Computed values

the reaction Rh(CH2CHCHCH2)(Cp)* → Rh(CH2CHCCH2)(Cp)* + H* on Rh(111) precovered with 5.7 NH per nm², 1.57 nm² cell by rev-vdW-DF2 (remark: this method missed its lab check on clean surfaces' barriers) => Ea,app (from the gas-phase reactant) 0.21 eV, ΔETS relative to the clean surface (gas-phase reference for both) 2.40 eV